Simulation summary

compound & space group & system & method & remark & energy barrier for migration within the (0 0 1) plane [eV] & upper bound to the energy barrier for migration in three dimensions [eV] \\
\hline
YOF & R-3m & N migration by the interstitial mechanism, rhombohedral, charge -3 & r²SCAN & In r2SCAN a form with the displaced host atom further from the guest, or the host further rearranged, lies up to 0.5 eV below the lowest compact form; In r2SCAN the search met a form with two or more host atoms on other elements' sites, 1.3 eV under the path's top & 2.26 & 2.98 \\
gallium nitride & P6_3mc & migration of the Mo interstitial, wurtzite, +3 charge state, unpaired electrons: 3 & r²SCAN & If the spin changes on the way, to 1 unpaired electrons, the barrier in r2SCAN could be as low as 1.70 eV; If the spin changes on the way, to 1 unpaired electrons, the barrier in HSE06 could be as low as 1.93 eV & 1.81 & 2.12 \\